compound, space group, case, theory, remark, result, measured
La2Ru3Fe, No. 166, "neutral ruthenium monovacancy (V_Ru), 24-atom supercell", PBEsol, -, average displacement of first-nearest-neighbor atoms away from the defect site 0.000 angstrom; greatest distance moved by any host atom 0.164 angstrom, -
CsRbIn2O2, No. 8, "(010) surface, film thickness 3.6 Å", PBEsol, "doubtful: the cells may differ in a second way, such as a distortion that only some of them made, so their differences needn't come from the stated change", specific surface energy 0.24 J m⁻², -
body-centered cubic V, -, "(11-20) surface, film thickness 10.7 Å", TM, doubtful: it includes the strain energy of another functional's geometry, specific surface energy 2.92 J m⁻², "V (bcc, Im-3m): mean surface energy 2.5 J/m²"
In3Ga2P4As, Cm, "Pb substituting for Ga (site 2 of 2), 1 in 6", HSE06, -, theoretical largest eigenvalue gap in the neighborhood of the Fermi level 0.856 eV; theoretical HOMO-LUMO gap 0.000 eV, -
NaNiO6I, P312, "(11-20) surface, 7.4 Å film", HSE06, -, largest on-site spin moment 0.831 Bohr magnetons, -
LaScPd10Ge4, No. 12, -, TM, doubtful: it includes the strain energy of another functional's geometry, excess enthalpy over a mechanical mixture of Immm ScPd5Ge2 and Immm LaPd5Ge2 4.776 meV/atom, -
YZrGe, P4/nmm, -, vdW-DF-cx, doubtful: it includes the strain energy of another functional's geometry, formation energy from the elements -0.79 eV per atom, -
CuAg3Cd2Si2S4Te4, No. 5, -, WC, doubtful: it includes the strain energy of another functional's geometry, excess enthalpy over a mechanical mixture of Fmm2 Cu2CdSiS2Te2 and Fmm2 Ag2CdSiS2Te2 3.673 meV/atom, -
Pd5Au2Sb, No. 12, "neutral oxygen interstitial (O_i), 32-atom supercell", HSE12s, -, electronic density of states near the Fermi level (within about 0.4 eV) 0.291 states/eV per atom, -
YScInAl, No. 216, -, MACE-MPA-0 (machine-learned potential), -, formation energy from the elements -0.41 eV per atom, -
PbSnSeTe, No. 166, "substitutional bismuth impurity at the tellurium site (Bi_Te) (next to 6 Pb), 1/8 substitution", HSE06, doubtful, substitution energy 1.62 eV, -
Hf4AlP, No. 97, "(100) surface, film thickness 13.1 Å", HSE06, -, electronic density of states near the Fermi level (within about 0.2 eV) 0.374 states/eV per atom, -